DFT results

* bare Mo(110), inhibitor layer of CF3C2H4SH (bound by CF3C2H4SH → C3H4SF3* + ½ H2), 1.54 nm² cell, 0.7 molecules per nm²: r2SCAN+rVV10 (remark: its electronic state is in doubt) work function 4.30 eV
* Ru (0001), bare, full inhibitor layer of dichlorodimethylsilane (bound by SiMe2Cl2 → SiC2H5Cl2* + ½ H2), 1.57 nm² surface unit cell, packing density 2.5 molecules/nm²: r2SCAN+rVV10 (remark: a denser layer of further products may form; a molecule has in effect broken) work function 3.64 eV